crystal	space group	method	bulk modulus [GPa]
MnFe4Pt3Ni4	Pmmm	DFT-PBEsol	204
PtZn2Ga	P63/mmc	PET-OMat-S (machine-learned potential)	113